Simulation summary

crystal & space group & functional & calculated band gap E_g [eV] \\
\hline
YSeF & P63/mmc & GW (G0W0 from r2SCAN) & 3.21 \\